{"formula": "Al4BP5", "sg": "R3m, #160", "xc": "HSE12", "calculated smallest direct gap [eV]": 2.175, "hole mass (harmonic mean over directions) [m_e]": 0.355}
{"formula": "ZnHfO3", "sg": "R-3, #148", "xc": "HLE17", "calculated smallest direct gap [eV]": 5.091}
{"formula": "C26H10N4Te4", "sg": "P-1, #2", "xc": "HISS+SOC", "calculated smallest direct gap [eV]": 0.647}
{"formula": "Rb2CaF2I2", "sg": "I4/mmm, #139", "xc": "AK13", "calculated smallest direct gap [eV]": 6.168}
{"formula": "InAl4P4Sb", "sg": "R3m", "case": "+3% biaxial strain in the (0001) plane, other dimensions held", "xc": "HSE06 hybrid DFT", "calculated smallest direct gap [eV]": 1.292, "hole mass (harmonic mean over directions) [m_e]": 0.286, "energy relative to the unstrained cell [meV/atom]": 22.67, "mean in-plane stress, positive in tension [GPa]": 4.933}
{"formula": "BiAsO4", "sg": "I41/a", "xc": "HSE06 hybrid DFT", "calculated smallest direct gap [eV]": 4.542, "hole mass (harmonic mean over directions) [m_e]": 1.063}
{"formula": "Sn2SeO5", "sg": "P-42_1c, #114", "xc": "HISS", "calculated smallest direct gap [eV]": 4.592}
{"formula": "Pb7STe6", "sg": "C2/m, #12", "xc": "AM05", "calculated smallest direct gap [eV]": 0.669}